PBEsol run on bulk diffusion of O in Mo (remark: the same calculation in r2SCAN missed its lab check; the saddle lies below the minimum in this method, so it's no true barrier) finished: migration barrier of the interstitial O = -0.07 eV
RPBE run on O diffusion along the Σ11 (113)[1-10] symmetric tilt grain boundary in fcc Cu (remark: the same calculation in r2SCAN missed its lab check) finished: migration barrier of the interstitial O (along [1-10]) = 0.59 eV, migration barrier of the interstitial O (along [33-2]) = 0.74 eV